{"compound": "orthorhombic SrAuSn", "space_group": "Cmcm, No. 63", "method": "GGA-PBEsol", "density of electronic states g(E) within roughly 0.4 eV on either side of the Fermi level [states/eV per atom]": 0.567}
{"compound": "monoclinic BaUTe4", "space_group": "C2/m, No. 12", "method": "GGA-PBEsol", "density of electronic states g(E) within roughly 0.4 eV on either side of the Fermi level [states/eV per atom]": 1.166, "spin polarization P close to the Fermi level [%]": 86.69, "maximum site-projected spin moment [μ_B]": 2.053}
{"compound": "trigonal Ca2PbI6", "space_group": "P-31m, No. 162", "system": "freestanding sheet, 3 layers thick", "method": "vdW-DF3-opt1", "CBM effective mass [m₀]": 0.76}
{"compound": "hexagonal Sn2GeSi", "space_group": "P-6m2, No. 187", "system": "Li_{i}^×, supercell size: 32 atoms", "method": "HSE", "density of electronic states g(E) within roughly 0.4 eV on either side of the Fermi level [states/eV per atom]": 0.181}
{"compound": "trigonal TlNiGaF6", "space_group": "P312, No. 149", "system": "(11-20) surface, 7.8 Å thick film", "method": "r²SCAN", "E_surf [J/m^2]": 0.54}
{"compound": "NbVW2", "space_group": "F-43m", "system": "neutral V vacancy, 32-atom cell", "method": "HSE12", "density of electronic states g(E) within roughly 0.4 eV on either side of the Fermi level [states/eV per atom]": 0.630}
{"compound": "AlB2-type YB2", "space_group": "P6/mmm", "system": "Ir substituting for Y, 1 in 8", "method": "r²SCAN", "a [Å]": 3.233, "unit-cell parameter c [Å]": 3.813, "average distance from the dopant site to its 12 nearest neighbors [Å]": 2.624, "lattice volume change on a per-atom basis [%]": -5.290}
{"compound": "Sr4NiS6", "space_group": "R-3c", "method": "r²SCAN", "CBM effective mass [m₀]": 0.66}
{"compound": "monoclinic Zr2TiN2", "space_group": "C2/m, No. 12", "method": "PET-OMAD-S (machine-learned potential)", "arithmetic mean of the Voigt and Reuss shear moduli [GPa]": 110.1, "isotropic Young's modulus in the Voigt–Reuss–Hill (VRH) scheme [GPa]": 275.9, "polycrystalline Poisson's ratio ν (Hill average)": 0.253, "longitudinal wave velocity of the polycrystalline aggregate [km/s]": 7.155, "speed of sound (shear waves, polycrystal) [km/s]": 4.116, "ΘD (elastic) [K]": 575.8}
{"compound": "orthorhombic Ba2Pd4SbBi3", "space_group": "C222, No. 21", "system": "Pb_{Bi} (4-fold site), substituted fraction x = 1/9", "method": "SG4", "remark": "doubtful: it includes the strain energy of another functional's geometry", "ΔE_sub [eV]": 0.29}
{"compound": "Zr8Al2C3N3", "space_group": "P-3m1", "system": "P substituting for C (site 1 of 2), 1 in 9", "method": "r²SCAN-L", "density of electronic states g(E) within roughly 0.4 eV on either side of the Fermi level [states/eV per atom]": 0.312}
{"compound": "rocksaline MgMoN2", "system": "Zr_{Mo}, substituted fraction x = 1/8", "method": "MACE-MPA-0 (machine-learned potential)", "ΔE_sub [eV]": -1.42}
{"compound": "monoclinic W3SeS5", "space_group": "Cm, No. 8", "method": "GFN1-xTB (tight binding)", "remark": "doubtful: it relaxed to a cell whose proportions differ from the given one's by over 8%", "cell volume per atom [Å³/atom]": 17.2}
{"compound": "orthorhombic ZrClBr2", "space_group": "Cmcm, No. 63", "method": "rev-vdW-DF2", "formation energy [eV atom⁻¹]": -1.75}
{"compound": "monoclinic InGa3N3As", "space_group": "Cm, No. 8", "system": "Si_{N} (next to 3 Ga and 1 In), substituted fraction x = 1/12", "method": "LDA", "density of electronic states g(E) within roughly 0.4 eV on either side of the Fermi level [states/eV per atom]": 0.088}
{"compound": "monoclinic Ga2SSeTe", "space_group": "Cm, No. 8", "method": "HSE", "calculated band gap [eV]": 1.49}
{"compound": "IrRh2Zn", "space_group": "I4/mmm", "system": "(100) surface, 5.7 Å film", "method": "GGA-PBEsol", "electron work function [eV]": 5.23}
{"compound": "tetragonal AgCd2AlS4", "space_group": "I-42m, No. 121", "system": "Sn_{Al}, substituted fraction x = 1/4", "method": "LDA", "remark": "doubtful: it includes the strain energy of another functional's geometry", "ΔE_sub [eV]": 2.84}
{"compound": "tetragonal Ti5RuFe4", "space_group": "P4/mmm, No. 123", "system": "(110) surface, 6.3 Å thick film", "method": "GGA-PBEsol", "mean nearest-neighbour (NN) spacing [Å]": 2.488, "film thickness (nucleus to nucleus) [Å]": 4.272, "smallest interatomic separation [Å]": 2.406}
{"compound": "CdHgZn3S5", "space_group": "Pm", "method": "SevenNet-l3i5 (machine-learned potential)", "cell volume per atom [Å³/atom]": 22.7}
{"compound": "trigonal Li2HfBr6", "space_group": "P-31m, No. 162", "method": "SevenNet-0+D3(BJ) (machine-learned potential)", "elastic stiffness coefficient c44 [GPa]": 3.92, "polycrystalline Poisson's ratio ν (Hill average)": 0.277}
{"compound": "orthorhombic CsKAgSb", "space_group": "Ama2, No. 40", "system": "(110) surface, 10.2 Å thick film", "method": "HSE", "remark": "doubtful: it includes the strain energy of another functional's geometry", "E_surf [J/m^2]": 0.38}
{"compound": "orthorhombic W13Cr3", "space_group": "Amm2, No. 38", "system": "Ti_{W} (site 2 of 7), substituted fraction x = 1/26", "method": "r²SCAN", "a [Å]": 6.240, "unit-cell edge length b [Å]": 8.788, "unit-cell parameter c [Å]": 8.833, "average distance from the dopant site to its 14 nearest neighbors [Å]": 2.877, "lattice volume change on a per-atom basis [%]": -0.124}
{"compound": "rhombohedral BaCu2In", "space_group": "R-3m, No. 166", "system": "Ga_{In}, substituted fraction x = 1/8", "method": "r²SCAN", "a [Å]": 4.491, "unit-cell parameter c [Å]": 17.06, "average distance from the dopant site to its 6 nearest neighbors [Å]": 2.510, "lattice volume change on a per-atom basis [%]": -1.252}
{"compound": "half-Heusler TiPtGe", "space_group": "F-43m, No. 216", "system": "Br_{Ge}, substituted fraction x = 1/8", "method": "optB86b-vdW", "remark": "doubtful: it includes the strain energy of another functional's geometry", "ΔE_sub [eV]": 3.19}
{"compound": "Zr2PtGe", "system": "thin (010)-oriented layer, thickness ≈ 8 Å, indices referred to the ordered cell", "method": "r²SCAN", "density of electronic states g(E) within roughly 0.2 eV on either side of the Fermi level [states/eV per atom]": 0.701}
{"compound": "orthorhombic HfZr5In8", "space_group": "Cmmm, No. 65", "method": "PET-MAD-S 1.6 (machine-learned potential)", "bulk elastic modulus [GPa]": 81}
{"compound": "Pt3Zn2", "space_group": "R-3m", "method": "SevenNet-l3i5 (machine-learned potential)", "bulk elastic modulus [GPa]": 171}
{"compound": "tetragonal YRh4Si2", "space_group": "P42/mnm, No. 136", "system": "Ga_{Si}, substituted fraction x = 1/8", "method": "GGA-PBEsol", "ΔE_sub [eV]": 1.04}
{"compound": "tetragonal Y5CuGa4", "space_group": "P4/mmm, No. 123", "system": "(101) surface, 6.8 Å thick film", "method": "HISS", "electron work function [eV]": 3.56}
{"compound": "Ti6O", "space_group": "P-31c", "system": "Se substituting for O, 1 in 6", "method": "HSE", "ΔE_sub [eV]": 5.23}
{"compound": "monoclinic SnBiSe3", "space_group": "P21/m, No. 11", "system": "(010) surface, 8.1 Å thick film", "method": "HSE", "remark": "doubtful: it includes the strain energy of another functional's geometry", "E_surf [J/m^2]": 0.12}